DFT results

Task: estimate the DFT (PBEsol) result for Y3RhNi (space group P21/m).
Answer: density of states within about 0.2 eV of the Fermi level 0.802 states/eV per atom, shear modulus (Hill average) 20.60 GPa, Young's modulus (Hill average) 56.56 GPa, Poisson's ratio (Hill average) 0.372, longitudinal speed of sound in a polycrystal 3.976 km/s and transverse speed of sound in a polycrystal 1.792 km/s

Task: estimate the r2SCAN meta-GGA result for Ba2MnTe3 (space group Pnma) (remark: not the ground state).
Answer: largest spin moment on one atom 4.477 μB

Q: What does HSE06 hybrid DFT give for CrRh(100) surface (space group Cmmm, No. 65) (t_film = 5.7 Å)?
A: The calculated band gap is 0.00 eV.

Q: What does SOGGA give for MgSc3S (space group Pm-3m, No. 221)?
A: The density of states within about 0.4 eV of the Fermi level is 0.906 states/eV per atom.